First-principles data

Q: What does LAK on r2SCAN geometries give for an O atom (neighbours Zn at 1.98 Å (which has 4 O), Zn at 1.98 Å (5 O), In at 2.08 Å (4 O), Zn at 2.19 Å (4 O); 3.14 Å from the defect) at an O vacancy holding one H (charge -1; as H on metal; the missing O was bonded to 2 In and 1 Ga; nearest metals Ga at 1.6 Å, In at 2.1 Å, In at 2.7 Å, Ga at 3.5 Å and Ga at 3.6 Å) in amorphous InGaZnO4 (cooled at 270 K/ps) (remark: such values missed their lab check; a learned potential made the glass; it may ionize in a larger cell; metals trap two of the electrons, and in HSE06 such forms are almost never as stable as charge +1)?
A: The electric quadrupole coupling constant C_Q of the O-17 nucleus is -2.91 MHz and the η (EFG) is 0.51.

Q: What does r2SCAN+rVV10 give for the band of the rock of CH3 bonded to Si (mixed with the antisymmetric Si-C stretch of CH3 bonded to Si; the 3rd highest in wavenumber of 3 such; one mode per cell) at the reacting site after the step O-H* + SiMe3(NMe2) → O-SiMe2(NMe2)* + CH4 on amorphous SiO2 with a surface OH density of 4.1 nm⁻² (A_cell = 1.5 nm²) (remark: not checked against measurements; one small patch, and a learned potential made the glass; noisy force constants; the product may have lower forms)?
A: The out-of-plane IR intensity per cell is 0.2 km/mol.

Q: What does PBEsol give for Ge on Mo's site next to a vacancy of Mo in Mo (space group Im-3m) (in the lowest form on its migration path) (remark: this method missed its lab check)?
A: The lowest principal value of the force dipole tensor (positive when it dilates the crystal) is -13.6 eV, the median of the three elastic dipole tensor eigenvalues (positive when the crystal tends to expand) is -12.4 eV and the largest principal value of the elastic dipole tensor (positive for lattice expansion) is -12.4 eV.

Task: estimate the PBEsol at r2SCAN's lattice result for the Si–Sn complex (SiHf–SnHf) in m-hafnium oxide (charge +1, C1 symmetry, local vibrational mode: the highest of 3, mainly a stretch of O-Si) (remark: its lab check passed, but had no case like this).
Answer: harmonic frequency 874 cm⁻¹

Task: estimate the PBEsol result for a single Mo adatom on Ru(0001) with In in a quarter of its top layer (remark: not checked against measurements; the added element's arrangement is assumed).
Answer: adatom migration barrier for hopping in the most favorable direction 2.124 eV and exchange diffusion barrier with a surface atom 2.352 eV

Q: What does HSE06 ΔSCF on r2SCAN geometries give for the Sn–Si complex (Sn_Si–Si_i) in silicon-I (charge +2, atom: Si with 9 Si at 2.47 to 2.83 Å and 1 Sn at 2.84 Å, part of the defect) (remark: such values missed their lab check; one k-point can split like atoms by about 0.3 eV; the frozen core may make Si's shifts 10 to 20% too large)?
A: The Si 2p core-level shift relative to the perfect crystal is 2.08 eV.

Task: estimate the r2SCAN result for a freestanding 0.63-nm-thick (110)-oriented thin film of rhodium aluminide (space group Pm-3m) (slab of 3 atomic layers, ordered O adlayer (8 atoms/nm²) on the top surface, 300 K, transport along [001], projected onto atomic spheres).
Answer: proportion of the total ballistic conductance G_bal in the oxygen adlayer 6.6 %, G_layer/G_total (ballistic, layer 1 from the top, Al/Rh) 35.5 %, G_layer/G_total (ballistic, layer 2 from the top, Al/Rh) 30.4 % and G_layer/G_total (ballistic, layer 3 from the top, Al/Rh) 27.4 %

Task: estimate the scalar-relativistic r2SCAN result for an isolated neutral Si–Se atom pair (lowest-energy electronic solution found, classical scattering integral over the repulsive part of the pair potential, energy as E_CM) (remark: not checked against measurements).
Answer: transport cross section at 100 eV 3.44 Å², transport cross section at 300 eV 1.96 Å², transport cross section at 1000 eV 0.990 Å² and transport cross section at 3000 eV 0.458 Å²

Q: What does r2SCAN+rVV10 on rev-vdW-DF2 geometries give for an ordered monolayer of the carboxylic acid C3H6O2 (R-COOH → RCOO* + H*, R = ethyl, H* on a surface anion) on clean anatase TiO2(101) surface (3.45 molecules per square nanometre, with 2 in the computational cell) (remark: this kind of calculation missed its lab check; such changes were mostly too negative)?
A: The change in work function after coating, taken as the vacuum-level step with band bending neglected is -1.37 eV.

Task: estimate the r2SCAN+rVV10 result for adsorbed CHF3 on amorphous Al2O3 at an OH coverage of 7.2 groups per nm² (not dissociated, surface concentration 0.90E14 cm-2) (remark: not checked against measurements; one small patch, and a learned potential made the glass; the surface is metastable, as it has a lower form).
Answer: adsorption energy E_ads (negative = exothermic) -0.52 eV